Calculated properties

* AlFrGe [#129]: PBEsol (remark: doubtful) density of states N(E) averaged over approximately EF ± 0.4 eV 0.169 states/eV per atom
* W₂Ti₂C₃ [#160], neutral W(Ti) (6-fold site), 28-atom cell: HSE06 density of states N(E) averaged over approximately EF ± 0.4 eV 0.273 states/eV per atom
* NiCaSi₃ [#107], neutral Vac(Ca), 25-atom cell: HSE06 density of states N(E) averaged over approximately EF ± 0.4 eV 0.256 states/eV per atom
* AlPd [#198], Zr(Pd), 1 in 16: r2SCAN density of states N(E) averaged over approximately EF ± 0.4 eV 0.256 states/eV per atom
* In₃RhIrTi₃ [#174]: HSE06 density of states N(E) averaged over approximately EF ± 0.4 eV 0.297 states/eV per atom
* CaAl4 [I4/mmm], Sc substituting for Ca, 1 in 9: r2SCAN density of states N(E) averaged over approximately EF ± 0.4 eV 0.361 states/eV per atom
* NiMgCaGe₂ [#119], Zr(Ca), 1 in 5: PBEsol density of states N(E) averaged over approximately EF ± 0.4 eV 0.345 states/eV per atom
* GaPd₃Ca₂ [#166], neutral Vac(Ga), 24-atom cell: PBEsol density of states N(E) averaged over approximately EF ± 0.4 eV 0.368 states/eV per atom
* Ta₂SnS₆ [#2]: rev-vdW-DF2 density of states N(E) averaged over approximately EF ± 0.4 eV 0.239 states/eV per atom
* tetragonal MoGe₂: HSEsol density of states N(E) averaged over approximately EF ± 0.4 eV 0.106 states/eV per atom
* Ge₃Si₂C [#156]: r2SCAN density of states N(E) averaged over approximately EF ± 0.4 eV 0.089 states/eV per atom
* In₄Hf₃ [#127], Y(Hf) (10-fold site), 1 in 12: r2SCAN density of states N(E) averaged over approximately EF ± 0.4 eV 0.599 states/eV per atom
* Au7Ag3 [C2/m], Cd substituting for Ag (next to 2 Ag and 10 Au), 16.7% Cd: HSE06 (remark: doubtful: the k-mesh, or the interpolation on it, may be too coarse) density of states N(E) averaged over approximately EF ± 0.4 eV 0.218 states/eV per atom
* Ta6TiC7 [R-3m], Mo substituting for Ta (site 3 of 3), 16.7% Mo: HSE06 density of states N(E) averaged over approximately EF ± 0.4 eV 0.277 states/eV per atom
* NbZrGe₂Sb₂ [#99]: HSEsol density of states N(E) averaged over approximately EF ± 0.4 eV 0.248 states/eV per atom
* Sn₃AuBa [#107], Pd(Au), 1 in 5: r²SCAN+SOC density of states N(E) averaged over approximately EF ± 0.4 eV 0.289 states/eV per atom
* Ti6IrPd [Pm-3], Cu substituting for Ir, 1 in 4: r2SCAN density of states N(E) averaged over approximately EF ± 0.4 eV 1.255 states/eV per atom
* CuBa [#166], neutral Oᵢ, 28-atom cell: optPBE-vdW (remark: doubtful: the average over energy may be far from the value at the Fermi level itself, and can even change the other way) density of states N(E) averaged over approximately EF ± 0.4 eV 0.725 states/eV per atom
* Ni₁₅PtCo₄ [#123]: LDA density of states N(E) averaged over approximately EF ± 0.4 eV 1.459 states/eV per atom, spin polarisation near the Fermi level -60.81 %, largest local magnetic moment (spin contribution) 1.680 μ_B
* W₃V₂N₅ [#8]: HSE06 density of states N(E) averaged over approximately EF ± 0.4 eV 0.409 states/eV per atom
* 1T-VS₂: rVV10 density of states N(E) averaged over approximately EF ± 0.4 eV 0.631 states/eV per atom, spin polarisation near the Fermi level 9.85 %, largest local magnetic moment (spin contribution) 0.561 μ_B
* LaBa₃Te₄ [#65], K(Ba) (site 1 of 2), 1 in 12: vdW-DF-cx density of states N(E) averaged over approximately EF ± 0.4 eV 0.433 states/eV per atom
* La₃P₂ [#166], neutral Vac(P), 35-atom cell: r2SCAN density of states N(E) averaged over approximately EF ± 0.4 eV 0.976 states/eV per atom
* Ti5O9 [P-1], C substituting for O (site 8 of 9), 1 in 18: r²SCAN+D3(BJ) density of states N(E) averaged over approximately EF ± 0.4 eV 0.406 states/eV per atom, spin polarisation near the Fermi level 44.83 %, net μ_spin per cell 1.991 μ_B, largest local magnetic moment (spin contribution) 0.254 μ_B
* In8N5P3 [Pm], neutral Cu interstitial, 32-atom cell: WC density of states N(E) averaged over approximately EF ± 0.4 eV 0.108 states/eV per atom
* La4Ge2As [I-42d], Si substituting for Ge, 1 in 8: r2SCAN density of states N(E) averaged over approximately EF ± 0.4 eV 0.709 states/eV per atom
* Ni₃La₄O₈ [#69], Ir(Ni) (site 1 of 2), 1 in 6: r²SCAN+rVV10 density of states N(E) averaged over approximately EF ± 0.4 eV 0.281 states/eV per atom, spin polarisation near the Fermi level -47.33 %, net μ_spin per cell 4.087 μ_B, largest local magnetic moment (spin contribution) 1.082 μ_B
* Sn₅Cu₂AgAu₄ [#156]: r²SCAN+SOC density of states N(E) averaged over approximately EF ± 0.4 eV 0.367 states/eV per atom
* MoTiW₂Se₈ [#8], Nb(W) (site 2 of 2), 1 in 4: r²SCAN+D3(BJ)-ATM density of states N(E) averaged over approximately EF ± 0.4 eV 0.436 states/eV per atom
* Zn₃Ir₄Si [#139], Cu(Zn) (14-fold site), 1 in 12: HSE12 density of states N(E) averaged over approximately EF ± 0.4 eV 0.204 states/eV per atom
* ZnZr₄N₃ [#194]: r2SCAN density of states N(E) averaged over approximately EF ± 0.4 eV 0.380 states/eV per atom
* ZnAu₄Mg₂Ba [#166], Al(Mg), 12.5% Al: r2SCAN density of states N(E) averaged over approximately EF ± 0.4 eV 0.360 states/eV per atom